First-principles data

According to PBE+SOC, Pt2Pd2GeSn (space group Pmmm) has a N(E) within ~0.4 eV of EF of 0.303 states/eV per atom.
According to PBE+D3(BJ), Ta2W2Se7Te (space group Cm) (remark: doubtful) has a N(E) within ~0.4 eV of EF of 0.453 states/eV per atom.